Simulation summary

PET-OMat-S+D3(BJ) (machine-learned potential) gives In2GaAl2N5 in Cm a mean atomic volume of 13 Å³ per atom. rev-vdW-DF2 gives a neutral C vacancy (site 1 of 4) in MoSi3C4 in P3m1 (32-atom cell) (remark: doubtful: the average over energy may be far from the value at the Fermi level itself, and can even change the other way) a density of states N(E) averaged over approximately E_F ± 0.4 eV of 0.321 states/eV per atom. MACE-MPA-0 (machine-learned potential) gives W2CoPtP2 in Pmn21 (remark: without LO-TO splitting) a highest Γ-point phonon frequency of 406 cm⁻¹. PBEsol predicts that a neutral sulfur monovacancy (4-fold site) in covellite cupric sulfide in P63/mmc (supercell of 36 atoms) has a density of states N(E) averaged over approximately E_F ± 0.4 eV of 0.427 states/eV per atom. LDA gives TiCoCuAl in Pmm2 a calculated band gap E_g of 0.0 eV. PBE+D3(BJ) gives alpha-CsPbI3 in Pm-3m a conduction-band effective mass of 0.16 m₀. HSE06 gives the (11-20) PbAl2HfO6 surface in P-3m1 (d_slab = 3.5 Å) a CBM depth below vacuum of 2.2 eV. PBE predicts that a substitutional aluminum impurity at the silicon site in willemite-II trisilicon tetranitride (16.7% Al substitution) has a net μ_spin per cell of 1 μB and a largest atomic spin magnetic moment of 0.055 μB. PW91 predicts that the (11-20) CdMnSe2 surface in R3m (d_slab = 8.6 Å) has an ionisation energy of 4.9 eV. PBEsol predicts that the (1 0 0) FePtPd2Ni2 surface in C2 (d_slab = 4.3 Å) has a mean NN distance of 2.486 Å, a slab thickness d between the centres of the outermost atoms of 2.370 Å and a minimum interatomic distance of 2.405 Å. PBE predicts that the (1 0 0) Ti4O5 surface in I4/m (d_slab = 9.9 Å) has a mean NN distance of 1.999 Å, a slab thickness d between the centres of the outermost atoms of 9.171 Å and a minimum interatomic distance of 1.896 Å. LDA predicts that a neutral Ge vacancy (next to 2 Ge, 3 Si and 5 W) in WGeSi in Fmm2 (27-atom cell, from the pure elements) (remark: doubtful: it includes the strain energy of another functional's geometry) has a defect formation energy of 2.1 eV.